{"compound": "SiO2(101) (α-cristobalite, 4.9 single silanols/nm²)", "system": "band of the Si-O stretch of O bonded to Hf and Si (mixed with the Hf-O stretch of O bonded to Hf and Si; O-C stretch of CH3 bonded to O; one mode per cell) at the reacting site before the step O-Hf(OMe)3* + H2O → O-Hf(OH)(OMe)2* + MeOH (earlier: Hf(OMe)4 monomer binds at O-H and loses OMe as MeOH), cell area 1.6 nm²", "method": "r2SCAN+rVV10", "remark": "such values missed their lab check in r2SCAN+rVV10", "harmonic wavenumber [cm-1]": 1040, "ω_harm (D in place of H) [cm-1]": 1035}
{"compound": "C-type Y2O3", "system": "Hf–O defect pair (Hf_Y–O_i), charge -1, C1 symmetry, local vibrational mode: the 3rd highest of 3, mostly of atoms other than the defect's O", "method": "RPBE at r2SCAN's lattice", "remark": "its lab check passed, but had no case like this; may lie within the host's longitudinal optical band", "harmonic wavenumber [cm-1]": 620}
{"compound": "cubic Sc2O3", "system": "N atom occupying an O lattice site (N_O), charge -1, C1 symmetry, local vibrational mode: the only one", "method": "r²SCAN", "remark": "its lab check passed, but had no case like this; may lie within the host's longitudinal optical band", "harmonic wavenumber [cm-1]": 739, "harmonic wavenumber after ¹⁴N → ¹⁵N isotopic substitution at the defect N atom [cm-1]": 726}
{"compound": "bare Mo(110) surface", "system": "band of the symmetric Mo-C stretch of CH bonded to two C and three Mo (mixed with the Mo-C stretch of C bonded to three C and Mo; one mode per cell) at the reacting site after the step Pt(MeCp)Me3 → Pt(MeCp)Me2* + Me*, cell area 1.1 nm²", "method": "r2SCAN+rVV10", "remark": "such values missed their lab check in r2SCAN+rVV10; other bonds also changed, which the equation doesn't show; the product may have lower forms", "harmonic wavenumber [cm-1]": 346, "ω_harm (D in place of H) [cm-1]": 340}
{"compound": "hydroxylated α-Al2O3(0001) surface with 15.3 bridging OH groups per nm²", "system": "band of the Ru-C stretch of C bonded to O and Ru (one mode per cell) at the reacting site after the step Ru(dmbd)(CO)3 → Ru(dmbd)(CO)2* + CO (dmbd = 2,3-dimethylbutadiene), cell area 1.4 nm²", "method": "rev-vdW-DF2", "remark": "such values missed their lab check in r2SCAN+rVV10; the product may have lower forms; less sure, as it couples to atoms that were held", "harmonic wavenumber [cm-1]": 487}
{"compound": "GaN", "system": "B–In defect pair (B_Ga–In_Ga), charge +1, C1 symmetry, local vibrational mode: the 7th highest of 9, in a phonon gap", "method": "r²SCAN", "remark": "its lab check passed, but had no case like this", "harmonic wavenumber [cm-1]": 423, "mode wavenumber in the harmonic approximation (defect B as B-10 rather than B-11) [cm-1]": 428}
{"compound": "AlN(10-10) with 1 ML NH2 atop surface Al and 1 ML H atop surface N (one per site)", "system": "band of the wag of NH2 bonded to Al (mixed with the bend of NH bonded to Al and Mo; the lower in wavenumber of 2 such; one mode per cell) at the reacting site after the step N-H* + MoO2Cl2 → N-MoO2Cl* + HCl, cell area 0.9 nm²", "method": "r2SCAN+rVV10", "remark": "the product may have lower forms; less sure, as it couples to atoms that were held", "harmonic wavenumber [cm-1]": 591}
{"compound": "β-Si3N4(0001) surface terminated with 6.0 NH2 and 6.0 NH per nm²", "system": "band of the wag of NH2 bonded to Hf and Si (mixed with the rock of NH2 bonded to Si; the 3rd highest in wavenumber of 4 such; one mode per cell) at the reacting site after the step N-H* + HfBr4 → N-HfBr3* + HBr, cell area 1.5 nm²", "method": "rev-vdW-DF2", "remark": "such values missed their lab check in r2SCAN+rVV10; the product may have lower forms", "harmonic wavenumber [cm-1]": 876}
{"compound": "otherwise H-covered Si(110)", "system": "band of the antisymmetric deformation of GeH3 bonded to Ge (2 modes per cell) at the reacting site after the step Ge2H6(g) → Ge2H5* + H* (at two bonded surface atoms (bare Si and bare Si)), 1.3 nm² cell", "method": "GGA-PBEsol", "remark": "the product may have lower forms", "intensity-weighted ⟨ν̃_harm⟩ [cm-1]": 848}
{"compound": "amorphous InGaZnO4 with 6.9 OH/nm²", "system": "band of the Si-H stretch of SiH3 bonded to O (the 3rd highest in wavenumber of 3 such; one mode per cell) at the reacting site before the step O-H* + O-SiH3* → (O)2SiH2* + H2 (earlier: SiH3(NiPr2) binds at O-H and loses NiPr2 as HNiPr2), cell area 1.2 nm²", "method": "GGA-PBEsol", "remark": "such values missed their lab check in r2SCAN+rVV10; one small patch, and a learned potential made the glass", "harmonic wavenumber [cm-1]": 2039}
{"compound": "4H-SiC", "system": "Mg atom occupying a Si lattice site next to a vanadium atom occupying a Si lattice site, 4H polytype, charge +1, Cs symmetry, local vibrational mode: the highest of 4, mostly of atoms other than the defect's Mg, in a phonon gap", "method": "RPBE at r2SCAN's lattice", "remark": "its lab check passed, but had no case like this", "harmonic wavenumber [cm-1]": 660}
{"compound": "Si0.5Ge0.5(001)(2×1) with chemisorbed H on all spectator sites", "system": "band of the umbrella of GeH3 bonded to Si (2 modes per cell) at the reacting site after the step Ge2H6(g) → GeH3* + GeH3* (at the two atoms of one dimer (bare Si and bare Si)), cell area 2.5 nm²", "method": "r2SCAN+rVV10", "remark": "the product may have lower forms", "intensity-weighted ⟨ν̃_harm⟩ [cm-1]": 772, "ω_harm (D in place of H) [cm-1]": 554}
{"compound": "Ru(0001) with 0.25 ML of O in hcp hollows, (2×2)", "system": "band of the antisymmetric deformation of CH3 bonded to N (the lower in wavenumber of 2 such; one mode per cell) at the reacting site after the step Ti(NMe2)4 → Ti(NMe2)3* + NMe2*, cell area 1.0 nm²", "method": "rev-vdW-DF2", "remark": "such values missed their lab check in r2SCAN+rVV10; the product may have lower forms", "harmonic wavenumber [cm-1]": 1311}
{"compound": "hydroxylated monoclinic HfO2(-111), with 2.3 terminal OH and 2.3 bridging OH per nm²", "system": "band of the symmetric Ga-C stretch of CH2 bonded to C and Ga (2 modes per cell) at the reacting site after the step O-H* + GaEt3 → O-GaEt2* + C2H6, 1.3 nm² cell", "method": "rev-vdW-DF2", "remark": "such values missed their lab check in r2SCAN+rVV10; the product may have lower forms; less sure, as it couples to atoms that were held", "intensity-weighted ⟨ν̃_harm⟩ [cm-1]": 486}
{"compound": "bare Ir(111) surface", "system": "band of the symmetric Ir-C stretch of CH bonded to two C and Ir (one mode per cell) at the reacting site after the step RuCp2 → Ru(C5H5)* + C5H5*, cell area 1.0 nm²", "method": "GGA-PBEsol", "remark": "such values missed their lab check in r2SCAN+rVV10; the product may have lower forms", "harmonic wavenumber [cm-1]": 388}
{"compound": "beta-Ga2O3", "space_group": "C2/m", "system": "Li–N defect pair (Li_Ga–N_O), charge +2, at a 3-fold site of O and a 4-fold site of Ga, C1 symmetry, local vibrational mode: the 3rd highest of 3", "method": "HSE06 at r2SCAN's lattice", "remark": "its lab check passed, but had no case like this; may lie within the host's longitudinal optical band", "harmonic vibrational frequency (80-site supercell, single k-point) [cm-1]": 830}
{"compound": "InP", "system": "N–vacancy defect pair (N_P–V_P), charge +1, C1 symmetry, local vibrational mode: the 2nd highest of 3", "method": "PBEsol at r2SCAN's lattice", "remark": "the structure may be metastable in r2SCAN", "harmonic vibrational frequency (64-site supercell, single k-point) [cm-1]": 409}
{"compound": "adsorbate-free (-111) face of monoclinic-phase ZrO2", "system": "band of the Mo-O stretch of O bonded to Mo and Zr (the higher in wavenumber of 2 such; one mode per cell) at the reacting site after the step MoO2Cl2 → MoO2Cl* + Cl*, cell area 1.3 nm²", "method": "GGA-PBEsol", "remark": "such values missed their lab check in r2SCAN+rVV10; the product may have lower forms", "harmonic wavenumber [cm-1]": 910}
{"compound": "rhombohedral LaAlO3", "system": "H–H defect pair (H_i–H_i), charge 0, Ci symmetry, local vibrational mode: the 3rd highest of 5, mainly a rattling of the whole H2 molecule", "method": "HSE06 at r2SCAN's lattice", "harmonic wavenumber [cm-1]": 1391}